DFT results

We ran MACE-MPA-0 (machine-learned potential) on TiMoN (No. 109) and found that its G<sub>H</sub> is 93.05 GPa, its VRH-averaged elastic modulus E is 246.6 GPa, its stiffness matrix element C11 is 483.8 GPa, its stiffness matrix element C12 is 164.3 GPa, its stiffness matrix element C13 is 189.4 GPa and its stiffness matrix element C33 is 224.1 GPa.
When CdZn<sub>5</sub>S<sub>4</sub>TeSe (No. 8) is calculated with Stillinger-Weber (force field), the G<sub>H</sub> is 34.36 GPa, the VRH-averaged elastic modulus E is 90.17 GPa, the highest phonon frequency at q = 0 for the cell used in the calculation is 447.3 cm⁻¹ and the enthalpy of mixing ΔH<sub>mix</sub> from the Cm end members CdZn<sub>5</sub>S<sub>4</sub>Te<sub>2</sub> and CdZn<sub>5</sub>S<sub>4</sub>Se<sub>2</sub> is -4.223 meV/atom.
When BaSr<sub>3</sub>Hg<sub>2</sub>Bi<sub>4</sub> (No. 8) is calculated with MACE-MPA-0 (machine-learned potential), the G<sub>H</sub> is 9.32 GPa, the VRH-averaged elastic modulus E is 25.17 GPa, the highest phonon frequency at q = 0 for the cell used in the calculation is 120.3 cm⁻¹, the enthalpy of mixing ΔH<sub>mix</sub> from the Ibam end members Ba<sub>2</sub>HgBi<sub>2</sub> and Sr<sub>2</sub>HgBi<sub>2</sub> is 6.512 meV/atom, the Poisson's ratio ν<sub>H</sub> in the Hill approximation is 0.350 and the polycrystalline longitudinal elastic wave velocity v<sub>l</sub> is 2.373 km s⁻¹.
We ran SevenNet-0 (machine-learned potential) on ZrSiN<sub>2</sub>O (No. 8) and found that its G<sub>H</sub> is 53.42 GPa, its VRH-averaged elastic modulus E is 135.9 GPa, its highest phonon frequency at q = 0 for the cell used in the calculation is 940.9 cm⁻¹, its Poisson's ratio ν<sub>H</sub> in the Hill approximation is 0.272, its polycrystalline longitudinal elastic wave velocity v<sub>l</sub> is 6.776 km s⁻¹ and its shear sound speed (polycrystalline) is 3.791 km s⁻¹.
We ran SevenNet-0 (machine-learned potential) on NiPt5GeSi5 (Pm) and found that its G<sub>H</sub> is 17.02 GPa, its VRH-averaged elastic modulus E is 48.81 GPa and its highest phonon frequency at q = 0 for the cell used in the calculation is 370.1 cm⁻¹.
When Hf<sub>2</sub>GeSiO<sub>8</sub> (No. 82) is calculated with MACE-MPA-0 (machine-learned potential), the G<sub>H</sub> is 96.47 GPa, the VRH-averaged elastic modulus E is 252.9 GPa, the stiffness matrix element C11 is 411.2 GPa, the stiffness matrix element C12 is 168.2 GPa, the stiffness matrix element C13 is 140.1 GPa and the stiffness matrix element C33 is 312.0 GPa.
We ran MACE-MPA-0 (machine-learned potential) on MgCd2ZnTe2Se2 (P1) and found that its G<sub>H</sub> is 15.69 GPa, its VRH-averaged elastic modulus E is 41.67 GPa, its highest phonon frequency at q = 0 for the cell used in the calculation is 256.3 cm⁻¹, its enthalpy of mixing ΔH<sub>mix</sub> from the I-4 end members MgCd<sub>2</sub>ZnTe<sub>4</sub> and MgCd<sub>2</sub>ZnSe<sub>4</sub> is 8.183 meV/atom, its Poisson's ratio ν<sub>H</sub> in the Hill approximation is 0.328 and its polycrystalline longitudinal elastic wave velocity v<sub>l</sub> is 3.537 km s⁻¹.
We ran PET-OMat-S (machine-learned potential) on Ag<sub>3</sub>Au<sub>3</sub>In<sub>2</sub> (No. 25) (remark: doubtful: it relaxed to a cell whose proportions differ from the given one's by over 8%) and found that its G<sub>H</sub> is 14.89 GPa, its VRH-averaged elastic modulus E is 42.02 GPa, its highest phonon frequency at q = 0 for the cell used in the calculation is 166.1 cm⁻¹, its Poisson's ratio ν<sub>H</sub> in the Hill approximation is 0.411, its polycrystalline longitudinal elastic wave velocity v<sub>l</sub> is 2.857 km s⁻¹ and its shear sound speed (polycrystalline) is 1.110 km s⁻¹.
When Pb6S5Se (P-3m1) is calculated with PET-OMat-S (machine-learned potential), the G<sub>H</sub> is 25.74 GPa, the VRH-averaged elastic modulus E is 65.51 GPa, the stiffness matrix element C11 is 80.14 GPa, the stiffness matrix element C12 is 25.36 GPa, the stiffness matrix element C13 is 37.98 GPa and the stiffness matrix element C33 is 68.88 GPa.
We ran PET-OMat-S (machine-learned potential) on ordered InSb<sub>0.75</sub>As<sub>0.25</sub> (No. 215) and found that its G<sub>H</sub> is 18.57 GPa, its VRH-averaged elastic modulus E is 47.72 GPa, its enthalpy of mixing ΔH<sub>mix</sub> from the F-43m end members InSb and InAs is 10.77 meV/atom, its Poisson's ratio ν<sub>H</sub> in the Hill approximation is 0.284, its empirical Vickers hardness estimate is 2.805 GPa and its polycrystalline longitudinal elastic wave velocity v<sub>l</sub> is 3.388 km s⁻¹.
When Sn5GeN8 (Pm) is calculated with SevenNet-l3i5 (machine-learned potential), the G<sub>H</sub> is 34.80 GPa, the VRH-averaged elastic modulus E is 90.44 GPa and the highest phonon frequency at q = 0 for the cell used in the calculation is 751.1 cm⁻¹.
When PdNi<sub>3</sub> (No. 47) is calculated with SevenNet-0 (machine-learned potential), the G<sub>H</sub> is 52.16 GPa, the VRH-averaged elastic modulus E is 144.1 GPa, the Poisson's ratio ν<sub>H</sub> in the Hill approximation is 0.382, the polycrystalline longitudinal elastic wave velocity v<sub>l</sub> is 5.292 km s⁻¹, the shear sound speed (polycrystalline) is 2.315 km s⁻¹ and the θ<sub>D</sub> from the mean sound velocity is 339.5 K.
We ran MACE-MPA-0 (machine-learned potential) on Ba<sub>2</sub>ZrTiO<sub>6</sub> (No. 123) and found that its G<sub>H</sub> is 91.31 GPa, its VRH-averaged elastic modulus E is 229.0 GPa, its stiffness matrix element C11 is 282.2 GPa, its stiffness matrix element C12 is 93.45 GPa, its stiffness matrix element C13 is 93.51 GPa and its stiffness matrix element C33 is 271.4 GPa.
We ran MACE-MPA-0 (machine-learned potential) on NaLiTaNbO<sub>6</sub> (No. 146) and found that its G<sub>H</sub> is 56.48 GPa, its VRH-averaged elastic modulus E is 142.2 GPa, its stiffness matrix element C11 is 182.2 GPa, its stiffness matrix element C12 is 49.21 GPa, its stiffness matrix element C13 is 56.71 GPa and its stiffness matrix element C33 is 195.1 GPa.
We ran revPBE on BaPbZr<sub>2</sub>O<sub>6</sub> (No. 25) and found that its G<sub>H</sub> is 63.41 GPa, its VRH-averaged elastic modulus E is 161.8 GPa and its Poisson's ratio ν<sub>H</sub> in the Hill approximation is 0.276.
When HfNb<sub>2</sub>C<sub>3</sub> (No. 71) is calculated with PET-OMat-S (machine-learned potential), the G<sub>H</sub> is 168.6 GPa, the VRH-averaged elastic modulus E is 418.2 GPa, the highest phonon frequency at q = 0 for the cell used in the calculation is 617.1 cm⁻¹, the enthalpy of mixing ΔH<sub>mix</sub> from the Fm-3m end members HfC and NbC is -19.01 meV/atom, the Poisson's ratio ν<sub>H</sub> in the Hill approximation is 0.240 and the polycrystalline longitudinal elastic wave velocity v<sub>l</sub> is 7.232 km s⁻¹.